Al(N(CH3)2)3 adsorbed on Al/Sc-terminated Al3Sc(111) precovered with 2.0 Me-amd per nm², 2.03 nm² cell, Me-amd: N,N'-dimethylacetamidinate; rev-vdW-DF2; shortest adsorbate-surface Al-Al bond length 2.76 angstrom; minimum adsorbate–surface Al–Sc distance 2.96 angstrom; minimum adsorbate–surface N–Sc distance 2.42 angstrom; minimum adsorbate–surface N–Al distance 2.07 angstrom; maximum Al-N bond length within the adsorbate 1.95 angstrom; maximum C-N bond length within the adsorbate 1.47 angstrom